Task: estimate the DD-r2SCAN result for Sb on Si's site in zinc-blende SiGe in F-43m (an ordered alloy, in its lowest form at each charge) (remark: not checked against measurements).
Answer: relaxation volume in charge state +1 with the Fermi level at the valence band maximum 13.6 Å3, relaxation volume (charge state +1, electron reservoir at the CBM) 11.0 Å3, change in formation energy per unit tensile biaxial strain in the (001) plane for charge state +1 with the Fermi level at the valence band maximum -96 meV/% and first derivative of the defect formation energy with respect to tensile strain, [110] uniaxial stress, q = +1, Fermi level pinned at the top of the valence band -46 meV/%